Sn2CoBa3O9 (#164) by r²SCAN+U -> specific heat at constant volume at 298 K 0.368 J/g·K